According to r2SCAN, Ag4Al3 intermetallic (I4/mmm, no. 139) has a lattice constant a of 2.859 Å, a c of 28.25 Å, a density of 7.370 g cm⁻³, a nearest-neighbor distance averaged over all atoms of 2.797 Å and a smallest interatomic separation of 2.775 Å.